First-principles data

unpassivated (110) face of rutile-structured SnO2, ordered monolayer of the carboxylic acid C5H10O2 (R-COOH → RCOO* + H*, R = butyl, H* on a surface anion) by BEEF-vdW on rev-vdW-DF2 geometries (remark: this kind of calculation missed its lab check; sensitive to the slab's thickness; at one density or more, not every molecule is bonded to the surface; at one density or more, protons moved, so the layer isn't quite the equation's product) -> most favourable monolayer density in terms of energy per molecule (of 2.33, 3.11 and 4.66) 2.33 molecules/nm²
bare Rh(111) surface, ordered monolayer of the phosphonic acid C12H27O3P (R-PO(OH)2 → RPO3* + H2, R = dodecyl) by rev-vdW-DF2 (remark: this kind of calculation missed its lab check) -> most favourable monolayer density in terms of energy per molecule (of 3.22, 4.02 and 4.6) 4.02 molecules/nm²